- ilmenite-type NaMgCl$_{3}$: DFT-r2SCAN root-mean-square displacement of sodium along the c axis at 298 K 0.150 Å, rms displacement of Na perpendicular to c at 298 K 0.149 Å, root-mean-square displacement of magnesium along the c axis at 298 K 0.127 Å, rms displacement of Mg perpendicular to c at 298 K 0.118 Å, root-mean-square displacement of chlorine along the c axis at 298 K 0.137 Å, rms displacement of Cl perpendicular to c at 298 K 0.131 Å
- Gd3BiO7 [P-1]: DFT-r2SCAN root-mean-square displacement of gadolinium atoms along a at 298 K 0.066 Å, square root of the b-axis mean-square displacement of Gd at 298 K 0.067 Å, root-mean-square displacement of gadolinium along the c axis at 298 K 0.072 Å, root-mean-square displacement of bismuth atoms along a at 298 K 0.053 Å, square root of the b-axis mean-square displacement of Bi at 298 K 0.057 Å, root-mean-square displacement of bismuth along the c axis at 298 K 0.057 Å
- orthorhombic Sr$_{2}$InGaO$_{5}$ [Cmc2$_{1}$]: DFT-r2SCAN root-mean-square displacement of strontium atoms along a at 298 K 0.071 Å, square root of the b-axis mean-square displacement of Sr at 298 K 0.074 Å, root-mean-square displacement of strontium along the c axis at 298 K 0.091 Å, root-mean-square displacement of indium atoms along a at 298 K 0.059 Å, square root of the b-axis mean-square displacement of In at 298 K 0.074 Å, root-mean-square displacement of indium along the c axis at 298 K 0.070 Å
- tetragonal Ga$_{4}$SnSb$_{2}$Se [I$\bar{4}$2m]: r2SCAN+rVV10 root-mean-square displacement of gallium along the c axis at 298 K 0.113 Å, rms displacement of Ga perpendicular to c at 298 K 0.113 Å, root-mean-square displacement of tin along the c axis at 298 K 0.109 Å, rms displacement of Sn perpendicular to c at 298 K 0.107 Å, root-mean-square displacement of antimony along the c axis at 298 K 0.103 Å, rms displacement of Sb perpendicular to c at 298 K 0.104 Å
- rhombohedral Ba$_{2}$Ta$_{15}$O$_{32}$ [R$\bar{3}$]: DFT-r2SCAN root-mean-square displacement of barium along the c axis at 298 K 0.094 Å, rms displacement of Ba perpendicular to c at 298 K 0.129 Å, root-mean-square displacement of tantalum along the c axis at 298 K 0.060 Å, rms displacement of Ta perpendicular to c at 298 K 0.056 Å, root-mean-square displacement of oxygen along the c axis at 298 K 0.076 Å, rms displacement of O perpendicular to c at 298 K 0.075 Å
- monoclinic CrPSe$_{4}$ [C2/m]: r2SCAN+rVV10 root-mean-square displacement of selenium atoms along a at 298 K 0.103 Å, square root of the b-axis mean-square displacement of Se at 298 K 0.110 Å, root-mean-square displacement of selenium along the c axis at 298 K 0.119 Å
- Ce2RhIn8 [P4/mmm]: DFT-r2SCAN root-mean-square displacement of cerium along the c axis at 298 K 0.077 Å, rms displacement of Ce perpendicular to c at 298 K 0.076 Å, root-mean-square displacement of rhodium along the c axis at 298 K 0.086 Å, rms displacement of Rh perpendicular to c at 298 K 0.078 Å, root-mean-square displacement of indium along the c axis at 298 K 0.096 Å, rms displacement of In perpendicular to c at 298 K 0.102 Å
- monoclinic Ba$_{2}$RuO$_{2}$Se$_{2}$ [C2/m]: DFT-r2SCAN root-mean-square displacement of oxygen atoms along a at 298 K 0.080 Å, square root of the b-axis mean-square displacement of O at 298 K 0.094 Å, root-mean-square displacement of oxygen along the c axis at 298 K 0.108 Å, root-mean-square displacement of selenium atoms along a at 298 K 0.093 Å, square root of the b-axis mean-square displacement of Se at 298 K 0.088 Å, root-mean-square displacement of selenium along the c axis at 298 K 0.085 Å
- orthorhombic GaSnON [Pca2$_{1}$]: r2SCAN+rVV10 root-mean-square displacement of gallium atoms along a at 298 K 0.069 Å, square root of the b-axis mean-square displacement of Ga at 298 K 0.083 Å, root-mean-square displacement of gallium along the c axis at 298 K 0.068 Å, root-mean-square displacement of tin atoms along a at 298 K 0.087 Å, square root of the b-axis mean-square displacement of Sn at 298 K 0.082 Å, root-mean-square displacement of tin along the c axis at 298 K 0.086 Å
- Cu2HgSiS4 [Pmn21]: DFT-r2SCAN root-mean-square displacement of silicon atoms along a at 298 K 0.087 Å, square root of the b-axis mean-square displacement of Si at 298 K 0.087 Å, root-mean-square displacement of silicon along the c axis at 298 K 0.084 Å, root-mean-square displacement of sulfur atoms along a at 298 K 0.098 Å, square root of the b-axis mean-square displacement of S at 298 K 0.099 Å, root-mean-square displacement of sulfur along the c axis at 298 K 0.093 Å
- monoclinic AgMnO$_{2}$ [C2/m]: r2SCAN+U root-mean-square displacement of silver atoms along a at 298 K 0.128 Å, square root of the b-axis mean-square displacement of Ag at 298 K 0.095 Å, root-mean-square displacement of silver along the c axis at 298 K 0.089 Å, root-mean-square displacement of manganese atoms along a at 298 K 0.080 Å, square root of the b-axis mean-square displacement of Mn at 298 K 0.064 Å, root-mean-square displacement of manganese along the c axis at 298 K 0.088 Å
- trigonal CaMgCoF$_{6}$ [P$\bar{3}$1c]: r2SCAN+U root-mean-square displacement of calcium along the c axis at 298 K 0.080 Å, rms displacement of Ca perpendicular to c at 298 K 0.090 Å, root-mean-square displacement of magnesium along the c axis at 298 K 0.099 Å, rms displacement of Mg perpendicular to c at 298 K 0.082 Å, root-mean-square displacement of cobalt along the c axis at 298 K 0.103 Å, rms displacement of Co perpendicular to c at 298 K 0.079 Å
- monoclinic LiBeN [P2$_{1}$/c]: DFT-r2SCAN root-mean-square displacement of lithium atoms along a at 298 K 0.100 Å, square root of the b-axis mean-square displacement of Li at 298 K 0.102 Å, root-mean-square displacement of lithium along the c axis at 298 K 0.104 Å, root-mean-square displacement of beryllium atoms along a at 298 K 0.080 Å, square root of the b-axis mean-square displacement of Be at 298 K 0.074 Å, root-mean-square displacement of beryllium along the c axis at 298 K 0.064 Å
- monoclinic Sr$_{3}$CoIrO$_{6}$ [C2/c]: r2SCAN+U root-mean-square displacement of strontium atoms along a at 298 K 0.079 Å, square root of the b-axis mean-square displacement of Sr at 298 K 0.076 Å, root-mean-square displacement of strontium along the c axis at 298 K 0.075 Å, root-mean-square displacement of cobalt atoms along a at 298 K 0.100 Å, square root of the b-axis mean-square displacement of Co at 298 K 0.090 Å, root-mean-square displacement of cobalt along the c axis at 298 K 0.094 Å
- orthorhombic Ca$_{2}$Cr$_{2}$O$_{5}$ [Ima2]: r2SCAN+U root-mean-square displacement of calcium atoms along a at 298 K 0.073 Å, square root of the b-axis mean-square displacement of Ca at 298 K 0.080 Å, root-mean-square displacement of calcium along the c axis at 298 K 0.096 Å, root-mean-square displacement of chromium atoms along a at 298 K 0.066 Å, square root of the b-axis mean-square displacement of Cr at 298 K 0.063 Å, root-mean-square displacement of chromium along the c axis at 298 K 0.066 Å
- trigonal YScIrO$_{6}$ [P$\bar{3}$1c]: DFT-r2SCAN root-mean-square displacement of yttrium along the c axis at 298 K 0.066 Å, rms displacement of Y perpendicular to c at 298 K 0.077 Å, root-mean-square displacement of scandium along the c axis at 298 K 0.090 Å, rms displacement of Sc perpendicular to c at 298 K 0.066 Å, root-mean-square displacement of iridium along the c axis at 298 K 0.066 Å, rms displacement of Ir perpendicular to c at 298 K 0.054 Å